Computed values

## wurtzite aluminum nitride, silicon–germanium defect pair (Si_Al–Ge_Al), charge +1, spin 1/2, about Cs symmetry, nucleus: N with 3 Al at 1.90 to 1.91 Å and 1 Ge at 1.93 Å, 1.93 Å from the atom with the most spin, mean of 2 alike
PBEsol on HSE06 geometries results
remark: this charge is never the stable one
isotropic ¹⁴N hyperfine coupling a: 30.5 MHz
axial ¹⁴N hyperfine coupling b (A∥ = a + 2b): 2.50 MHz
quadrupole coupling eQVzz/h of ¹⁴N: 1.67 MHz
net spin on the atom (in its Voronoi cell): 0.059 electrons

## BN (F-43m), Co on B's site, charge -1, spin 3/2, about Td symmetry, nucleus: N with 3 B at 1.50 Å and 1 Co at 1.82 Å, 1.82 Å from the atom with the most spin, mean of 4 alike
DD-PBE0 on HSE06 geometries results
isotropic ¹⁴N hyperfine coupling a: 1.70 MHz
axial ¹⁴N hyperfine coupling b (A∥ = a + 2b): 1.64 MHz
quadrupole coupling eQVzz/h of ¹⁴N: -2.15 MHz
net spin on the atom (in its Voronoi cell): 0.087 electrons

## wurtzite GaN (P63mc), Mn on Ga's site next to interstitial N, charge 0, spin 5/2, about C1 symmetry, nucleus: N with 1 N at 1.30 Å, 2 Ga at 1.96 to 1.98 Å and 1 Mn at 2.01 Å, part of the defect, 2.01 Å from the atom with the most spin
HSE06 results
remark: a state with opposed spins is lower; not HSE06's ground state
isotropic ¹⁴N hyperfine coupling a: 0.16 MHz
axial ¹⁴N hyperfine coupling b (A∥ = a + 2b): 2.95 MHz
quadrupole coupling eQVzz/h of ¹⁴N: -1.90 MHz
field-gradient asymmetry η: 0.79
net spin on the atom (in its Voronoi cell): 0.123 electrons
net s spin on the atom (in its PAW sphere): 0.001 electrons